Computed values

Compound & Symmetry & Theory & Result \\
\hline
Al1 Mg1 & No. 63 & DFT-r2SCAN & C$_{abs}$/V of a small sphere in water (400–700 nm) 5.7 μm²/μm³; C$_{abs}$/V of a small sphere in water (700–1350 nm) 1.7 μm²/μm³ \\
B1 Co2 Ge1 Y1 & No. 107 & DFT-r2SCAN & imaginary part of the dielectric constant due to interband transitions at 0.5 eV 31; imaginary part of the dielectric constant due to interband transitions at 0.75 eV 20; imaginary part of the dielectric constant due to interband transitions at 1 eV 23; imaginary part of the dielectric constant due to interband transitions at 1.25 eV 24; imaginary part of the dielectric constant due to interband transitions at 1.5 eV 19; imaginary part of the dielectric constant due to interband transitions at 2 eV 15 \\
Cd4ZnTe5 & R3m & r2SCAN+rVV10 & in-plane (ab) electron effective mass 0.10 m_e; electron effective mass along c 0.12 m_e \\
Rh1 Sc2 Si2 & No. 127 & DFT-r2SCAN & CIELAB lightness L* 74; color coordinate a* 0.00; CIE 1976 b* coordinate -3; CIE 1976 a,b chroma 3 \\
Ba4 Se1 & No. 221 & r2SCAN+rVV10 & free-carrier plasma frequency 1.86 eV; √⟨v_F²⟩ 2.60 ×10⁵ m/s; product of resistivity and mean free path 38.0 ×10⁻¹⁶ Ω m² \\
Au1 Sb2 U1 & No. 129 & DFT-r2SCAN & number of electrons in occupied 5s states per Sb atom 1.6; occupied Sb 5s band centre relative to E$_{F}$ -9.58 eV; number of electrons in occupied 5p states per Sb atom 3.3; occupied Sb 5p band centre relative to E$_{F}$ -3.16 eV \\
C$_{6}$H$_{7}$NO$_{3}$S & No. 29 & r2SCAN+rVV10 & CBM effective mass 4.70 m_e \\
F6 Pd1 Rb1 Rh1 & No. 74 & r2SCAN shifted to the HSE06 gap & energy at which direct absorption first reaches 1 per micrometre 3.24 eV; calculated optical absorption onset relative to E$_{g}$ 0.11 eV; energy at which direct absorption first reaches 10 per micrometre 3.78 eV; linear absorption coefficient (direct transitions, 589 nm) 0.00 per μm; ideal solar cell efficiency for a 0.5 μm thick absorber with direct absorption only 2.4 % \\